Computed values

With PET-MAD-S 1.6 (machine-learned potential), we obtain for the (11-20) surface plane of ordered SnS0.2Te0.8 (R-3m) (6.6 Å thick film) a surface formation energy of 0.39 J/m^2.
With HSE06 hybrid DFT, we obtain for the (0 1 0) surface plane of Co2Sc7S2 (Imm2) (6.8 Å thick film) (remark: doubtful: it includes the strain energy of another functional's geometry) a surface formation energy of 1.95 J/m^2.